DFT results

- hexagonal erbium yttrium copper germanide (ErY₃Cu₄Ge₄) (space group P6₃mc, hexagonal): r2SCAN+rVV10 atomic volume 18.6 Å³ per atom